Calculated properties

| crystal | symmetry | method | remark | energy of mixing from Pt2IrNiSi4 and Pt2RuNiSi4 in the Pm structure [meV/atom] |
|---|---|---|---|---|
| Pt4RuIrNi2Si8 | Cm | r2SCAN | doubtful: it includes the strain energy of another functional's geometry | 0.312 |